Simulation summary

When PbVO3 in P4mm (opposite spins on successive (110) layers) is calculated with SCAN (remark: doubtful: it includes the strain energy of another functional's geometry), the energy difference E − E_FM (reference initialized as FM) is -19.80 meV per V atom. We ran GGA-PBE on V3Se4 in C2/m (no spin) (remark: doubtful: it includes the strain energy of another functional's geometry) and found that its energy difference E − E_FM (reference initialized as FM) is 97.28 meV per V atom. We ran GGA-PBE on ZrVS4 in Pc (without spin polarization) (remark: doubtful: it includes the strain energy of another functional's geometry) and found that its energy difference E − E_FM (reference initialized as FM) is 245.5 meV per V atom. When VNbSe4 in P2_1/c (without spin polarization) is calculated with r2SCAN meta-GGA (remark: doubtful: it includes the strain energy of another functional's geometry), the energy difference E − E_FM (reference initialized as FM) is 464.9 meV per V atom. We ran r2SCAN+rVV10 on HfZrV2S8 in P2/m (opposite spins on successive (001) layers) (remark: doubtful: it includes the strain energy of another functional's geometry) and found that its energy difference E − E_FM (reference initialized as FM) is 5.69 meV per V atom. We ran revPBE on spinel Mg2VO4 (opposite spins on successive (001) layers) (remark: doubtful: it includes the strain energy of another functional's geometry) and found that its energy difference E − E_FM (reference initialized as FM) is 29.69 meV per V atom. When SbVS4 in P-6m2 (without spin polarization) is calculated with vdW-DF-cx (remark: doubtful: it includes the strain energy of another functional's geometry), the energy difference E − E_FM (reference initialized as FM) is 28.04 meV per V atom. We ran r2SCAN meta-GGA on VNbO4 in Cmmm (opposite spins on successive (110) layers) (remark: doubtful: it includes the strain energy of another functional's geometry) and found that its energy difference E − E_FM (reference initialized as FM) is -10.87 meV per V atom.